InPtZn [P-62m] by r²SCAN => reflectance (450 nm) 68 %, reflectance (550 nm) 75 %, reflectance (633 nm) 80 %, reflectance (650 nm) 80 %
Au2Cu4Zn [I4/mmm] by r²SCAN => reflectance (450 nm) 56 %, reflectance (550 nm) 69 %, reflectance (633 nm) 74 %, reflectance (650 nm) 76 %
NaCd6F12 [R-3] by r²SCAN => reflectance (450 nm) 1 %, reflectance (550 nm) 0.0 %, reflectance (633 nm) 3 %, reflectance (650 nm) 4 %
Ir3Ti2Zn2 [C2/m] by r²SCAN => reflectance (450 nm) 52 %, reflectance (550 nm) 51 %, reflectance (633 nm) 52 %, reflectance (650 nm) 52 %